{"compound": "amorphous In-Ga-Zn oxide (In:Ga:Zn = 1:4:1)", "system": "O atom (bonded to 2 In and 1 Ga; 3.26 Å from the defect) at interstitial H (charge +1; as a hydroxyl; nearest metals Ga at 2.4 Å, Ga at 2.4 Å, Ga at 2.8 Å, Zn at 3.0 Å and Ga at 3.1 Å)", "method": "HSE06 on r²SCAN geometries", "remark": "such values missed their lab check; a learned potential made the glass", "¹⁷O QCC (C_Q) [MHz]": 6.81}